Simulation summary

| Crystal | Symmetry | Case | Method | Remark | Result |
|---|---|---|---|---|---|
| Rh₂Pd₃ | #166 | uniaxial strain ∥ [1-100]: -0.8% | PBEsol+DMFT | - | largest paramagnetic-state d-shell local moment at long times 0.203 Bohr magnetons; maximum instantaneous local moment of a d shell 1.352 Bohr magnetons; quasiparticle mass enhancement 1/Z 1.232 |
| BaVS₃ | #221 | at 2 gigapascals | rev-vdW-DF2 | - | electronic DOS in a window of about ±0.2 eV centered on the Fermi energy 0.530 states/eV per atom; spin polarization near the Fermi level 16.51 % |
| Au₄MnNiGe₂S₈ | #38 | - | PET-OMat-S (machine-learned potential) | - | ΔEf -0.15 eV atom⁻¹ |
| octahydridosilsesquioxane (Si2O3H2) | R-3 | - | G0W0+BSE | - | binding energy Eb of the lowest-energy direct exciton 2.285 eV; strong-absorption onset (α = 10 μm⁻¹) 7.859 eV; optical reflectance for 589 nm light 4.645 %; refractive index at 589 nm 1.550 |
| Ta4V5 | I4/mmm | - | SG4 | - | ΔEf 0.04 eV atom⁻¹ |
| Pd₂AuTe₆ | #162 | (0001) plane strained biaxially by +1.2% | r2SCAN+rVV10 | - | volume per atom 25.1 Å^3/atom |
| MoTlOF₂ | #74 | C2/m ordering | RPA@r2SCAN | doubtful: it includes the strain energy of another functional's geometry | ΔE vs. P4/mmm order -28.77 meV atom⁻¹ |
| V₄Co₅Sb₅ | #82 | (100) plane strained biaxially by +2% | DFT-HSE06 | doubtful: the step to a band edge, which was taken from another method's bands, may not hold here | computed smallest valence-to-conduction band gap at the same k-point 1.600 eV |